Simulation summary

formula & space group & system & method & transverse strain (along [2-1-10], at 1% tensile strain) [%] & transverse strain (along [2-1-10], at 2.5% tensile strain) [%] & transverse strain (along [2-1-10], at 5% tensile strain) [%] & transverse strain (along [2-1-10], at 7.5% tensile strain) [%] & transverse strain (along [2-1-10], at 8.8% tensile strain) [%] & transverse strain (along [2-1-10], at 10% tensile strain) [%] \\
\hline
Ru & P63/mmc & ordered alloy with Mn on 1 of 16 Ru sites, neutral Ru15Mn cell of symmetry P-6m2, in tension along [0001], other stresses relaxed & r2SCAN & -0.2 & -0.5 & -0.9 & -1.2 & -1.4 & -1.6 \\